At the r2SCAN with hybrid band edges level, an amorphous ScO₁.₀₉N₀.₂₇/Si gate stack (remark: a learned potential made the glass; this method failed its lab check) shows a CBO (insulator relative to the semiconductor) of 1.102 eV and a VBO (semiconductor relative to the insulator) of 2.039 eV.